DFT results

At the r2SCAN level, one copper and one vanadium atom with their lattice sites swapped in triclinic copper metavanadate (P-1) (charge: 0) shows an E_f (close antisite pair) of 2.71 eV. According to r2SCAN, As and W on each other's sites in W2As3 (C2/m) (charge: 0) has an E_f (close antisite pair) of 4.30 eV. At the r2SCAN level, one aluminum and one niobium atom with their lattice sites swapped in A15 triniobium aluminide (Pm-3n) (charge: 0) shows an E_f (close antisite pair) of -0.16 eV. According to r2SCAN, one gallium and one palladium atom with their lattice sites swapped in tetragonal LaPd2Ga2 (P4/nmm) (charge: 0) has an E_f (close antisite pair) of 0.72 eV. According to r2SCAN, one iridium and one sulfur atom with their lattice sites swapped in orthorhombic iridium(III) sulfide (Pbcn) (charge: 0) has an E_f (close antisite pair) of 5.12 eV. According to r2SCAN, one oxygen and one phosphorus atom with their lattice sites swapped in CrVO4-type thallium(III) phosphate (charge: 0) (remark: ends as another defect, in which an exchanged atom lies far from the site that it was given) has an E_f (close antisite pair) of 10.43 eV. According to r2SCAN, one germanium and one tungsten atom with their lattice sites swapped in orthorhombic tungsten digermanide (Pnma) (charge: 0) has an E_f (close antisite pair) of 3.88 eV. At the r2SCAN level, one boron and one vanadium atom with their lattice sites swapped in orthorhombic V2B3 (Cmcm) (charge: 0) (remark: ends as another defect, in which an exchanged atom lies far from the site that it was given) shows an E_f (close antisite pair) of 7.25 eV. According to r2SCAN, one germanium and one silicon atom with their lattice sites swapped in trigonal ordered Ge0.75Si0.25O2 (P3221) (charge: 0) has an E_f (close antisite pair) of 0.01 eV. At the r2SCAN+rVV10 level, one arsenic and one tellurium atom with their lattice sites swapped in cubic AsTe (Fm-3m) (charge: 0) shows an E_f (close antisite pair) of 0.15 eV. At the r2SCAN level, Co and Sn on each other's sites in Co3Sn2S2 (R-3m) (charge: 0) shows an E_f (close antisite pair) of 4.15 eV. According to r2SCAN, one indium and one platinum atom with their lattice sites swapped in hexagonal Pt3In2 (P63/mmc) (charge: 0) has an E_f (close antisite pair) of 1.91 eV. According to r2SCAN, one manganese and one tin atom with their lattice sites swapped in orthorhombic Mn3Sn2 (Pnma) (charge: 0) has an E_f (close antisite pair) of 1.44 eV. According to r2SCAN, one silver and one gallium atom with their lattice sites swapped in delafossite silver gallium oxide (R-3m) (charge: 0) has an E_f (close antisite pair) of 5.32 eV. According to r2SCAN, one gallium and one germanium atom with their lattice sites swapped in alpha-Ga4GeO8 (charge: 0) has an E_f (close antisite pair) of 0.36 eV. At the r2SCAN level, one aluminum and one germanium atom with their lattice sites swapped in trigonal AlGeP (P3m1) (charge: 0) shows an E_f (close antisite pair) of 1.22 eV. At the r2SCAN level, one magnesium and one silicon atom with their lattice sites swapped in tetragonal BaMgSi (P4/nmm) (charge: 0) shows an E_f (close antisite pair) of 2.91 eV. At the r2SCAN level, one barium and one tin atom with their lattice sites swapped in orthorhombic BaSn (Cmcm) (charge: 0) shows an E_f (close antisite pair) of 3.56 eV. According to r2SCAN, one aluminum and one titanium atom with their lattice sites swapped in tetragonal titanium trialuminide (I4/mmm) (charge: 0) has an E_f (close antisite pair) of 2.08 eV. At the r2SCAN level, Si and V on each other's sites in V4SiC2 (Cmcm) (charge: 0) shows an E_f (close antisite pair) of 3.54 eV. At the r2SCAN level, one palladium and one titanium atom with their lattice sites swapped in hexagonal TiPdGe (P-62m) (charge: 0) shows an E_f (close antisite pair) of 1.43 eV. At the r2SCAN level, one boron and one iron atom with their lattice sites swapped in tetragonal Fe5B2P (I4/mcm) (charge: 0) shows an E_f (close antisite pair) of 3.44 eV. At the r2SCAN level, one gallium and one palladium atom with their lattice sites swapped in orthorhombic SrPd5Ga2 (Immm) (charge: 0) shows an E_f (close antisite pair) of 1.25 eV. At the r2SCAN level, one gallium and one nickel atom with their lattice sites swapped in cubic Ca3Ni4Ga4 (I-43m) (charge: 0) shows an E_f (close antisite pair) of 1.17 eV.